DFT results

When MgAl4SiP6 (space group P-421m) (temperature: 300) is calculated with r²SCAN, the largest principal value of the r2SCAN BTE lattice thermal conductivity tensor at room temperature is 47.16 W/(m K), the average lattice thermal conductivity κL at room temperature without isotope scattering (Boltzmann transport equation, r2SCAN) is 45.46 W/(m K), the four-phonon (4ph) share of scattering among the phonons responsible for heat transport at room temperature from the Peierls–Boltzmann equation in r2SCAN is 6.5 %, the κ-weighted median phonon MFP (r2SCAN, BTE, 300 K) is 306.3 nm, the lattice thermal conductivity κa at room temperature from r2SCAN BTE calculations is 47.16 W/(m K) and the κ_lat,b (300 K, BTE, r2SCAN) is 47.16 W/(m K).
When Pd5Cu2In2 (3 0 1) (space group P42/mnm) is calculated with r²SCAN, the electron work function is 4.71 eV.
When Ag3PbGe2Si2P6 (space group Fmm2) is calculated with Meep, on r2SCAN with the gap of HSE06, the wire-grid polarizer extinction ratio at 365 nm is 65.3 dB and the transmission of the wire grid at 365 nm is 58 %.
When LuAlTeO6 (space group P312) is calculated with HSE06, the ΔHf is -2.42 eV atom⁻¹.
When SbAsSe3 (space group R3m) is calculated with HSE06, the calculated lowest direct bandgap is 0.66 eV.
We ran r²SCAN on LiBa3CeMgCd4As7 (space group R3m) and found that its volume per atom is 27.1 A^3/atom.
When FeNi3 (space group P63/mmc) is calculated with r²SCAN, the modulus of rigidity is 99 GPa and the elastic modulus (E) is 256 GPa.
We ran r²SCAN on ScGa2Ge (space group P4/mmm) and found that its ρ is 6.15 g/cm3, its energy relative to competing phases is 61 meV/atom, its atomization energy per atom is 3.83 eV atom⁻¹ and its density of states at the Fermi energy is 0.36 per eV per atom.